## methylated a-SiO2 slab modeling SiOCH, bearing 2.8 Si-CH3 groups and 1.4 OH groups per nm², reaction OH* + Hacac → acac* + H2O (Hacac = acetylacetone (enol)), 1.45 nm² cell, gas at 10 Pa
transition-state theory on HSE06-D3(BJ)//r2SCAN+rVV10 results
remark: r2SCAN+rVV10 missed its lab check on sticking probabilities; a higher saddle may lie on the way; a lower path may exist; one patch of a glass that a learned potential made; the slab may have a lower form
log10 of the net rate per site in s⁻¹, ignoring competing reactions (150 °C): -8.6
log10 of the net rate per site in s⁻¹, ignoring competing reactions (250 °C): -7.2
log10 of the net rate per site in s⁻¹, ignoring competing reactions (350 °C): -6.3
log10 of the net rate per site in s⁻¹, ignoring competing reactions (450 °C): -5.5